Simulation summary

crystal  system  method  remark  log10 of the rate per bond in s⁻¹ (in equilibrium with the gas at 1 bar, 400 °C)  log10 of the rate per bond in s⁻¹ (in equilibrium with the gas at 1 bar, 900 °C)
glassy Na₂Si₂O₅  reaction Na-O + H2O → Na-OH + H-O of one molecule with one Na-O bond, at one 2.48 Å bond picked for a low transition state, with the attacked Na bonded to 4 O, and the leaving O to 1 Si and 3 Na at angles of 96°, 120° and 121° to the bond  transition-state theory on r2SCAN+rVV10  not checked against measurements; a learned potential made the glass; other bonds change too; the search is unsure in glasses with a metal; leaves out any barrier to the bond's final parting; includes a lasting rearrangement of the glass; no tunnelling or back reaction  9.0  8.0